Computed values

La3Y2LuSb3As3 (space group Cm) / r2SCAN+rVV10 / formation enthalpy -1.60 eV atom⁻¹
tetragonal CdZr2Au3 intermetallic (space group P4/mmm, No. 123) / PET-OMAD-S (machine-learned potential) / lowest zone-center optical phonon frequency (negative if imaginary) 50.73 1/cm